DFT results

zincblende SiGe
functional: r²SCAN
atomic volume: 21.3 A^3/atom